First-principles data

CsAsH (C2/m), (010) surface, 14.1 Å film by MS0 -> computed E_g 0.6 eV
Ni3Fe2Mn(100) surface (P4/nmm, No. 129), 3.5 Å slab by r²SCAN -> WF 4.3 eV